Calculated properties

| Formula | System | Functional | Remark | Result |
|---|---|---|---|---|
| HBr on Si(100)(2×1) with a single OH and a single H on each dimer, the OH groups aligned on one side of the row | molecularly adsorbed at 0.85 per nm² | r²SCAN+rVV10 | at best metastable, as a reacted form is lower in r2SCAN+rVV10 | net Bader charge on the adsorbate -0.06 e; vacuum level shift on adsorption 0.47 eV |
| incoming F atom adsorbed on Ru(0001) with 5.9 I per nm² already on the surface | 1.02 nm² of surface per periodic cell | rev-vdW-DF2 | - | net Bader charge on the adsorbate -0.64 e; work function change on adsorption 0.17 eV; highest harmonic wavenumber of the adsorbate 460 cm-1 |
| Si2H6* on Si-precovered Rh(111), 9.9 Si nm⁻² | 1.01 nm² of surface per periodic cell | rev-vdW-DF2 | - | net Bader charge on the adsorbate -0.04 e; work function change on adsorption -0.10 eV; highest harmonic wavenumber of the adsorbate 2155 cm-1 |
| adsorbed HCO on Mo(110) with preadsorbed (CH3)3CN at 1.7 per nm² | 1.75 nm² of surface per periodic cell | rev-vdW-DF2 | - | net Bader charge on the adsorbate -1.22 e; work function change on adsorption -0.03 eV; highest harmonic wavenumber of the adsorbate 2923 cm-1 |
| NH3 adsorbed on bare Ni(100) | coverage 1.04 per nm², intact | r²SCAN+rVV10 | - | net Bader charge on the adsorbate 0.12 e; work function change on adsorption -0.98 eV; magnitude of the adsorbate's Hirshfeld spin moment 0.02 μB |
| SiCl adsorbed on the (111) facet of NiSi2 with Si as the terminating layer | - | rev-vdW-DF2 | - | net Bader charge on the adsorbate -0.06 e; work function change on adsorption (one adsorbate per 1.15 nm²) 0.23 eV; highest harmonic wavenumber of the adsorbate 490 cm-1 |
| CH3CH2CH2CH* on Si-terminated TiSi2(021) (C49 phase, cell with a < c < b) | - | rev-vdW-DF2 | - | net Bader charge on the adsorbate -1.03 e; work function change on adsorption (one adsorbate per 1.36 nm²) -0.15 eV; highest harmonic wavenumber of the adsorbate 3006 cm-1 |
| OH on the Co/Si-terminated (100) surface of CoSi | - | rev-vdW-DF2 | - | net Bader charge on the adsorbate -0.77 e; work function change on adsorption (one adsorbate per 1.17 nm²) -0.10 eV; highest harmonic wavenumber of the adsorbate 3595 cm-1 |
| MgCp2 adsorbed on bare monoclinic HfO2(-111) | coverage 0.76 per nm², intact | r²SCAN+rVV10 | partly dissociated, with a bond stretched by over 18% | net Bader charge on the adsorbate 0.26 e; vacuum level shift on adsorption -0.18 eV |
| SF6 on AlN(0001) where each top Al atom carries either NH2 (three in four) or NH3 (one in four) | molecularly adsorbed at 1.00 per nm² | r²SCAN+rVV10 | the slab has an unscreened polarization field | net Bader charge on the adsorbate -0.02 e; vacuum level shift on adsorption -0.03 eV |
| CH3CH2CH on tetragonal MoSi2(112) with Si termination | - | rev-vdW-DF2 | - | net Bader charge on the adsorbate -1.15 e; work function change on adsorption (one adsorbate per 1.24 nm²) -0.26 eV; highest harmonic wavenumber of the adsorbate 3006 cm-1 |
| HCHO* on F-precovered Ir(111), 13.6 F nm⁻² | 1.03 nm² of surface per periodic cell | rev-vdW-DF2 | - | net Bader charge on the adsorbate 0.25 e; work function change on adsorption -1.05 eV; highest harmonic wavenumber of the adsorbate 3032 cm-1 |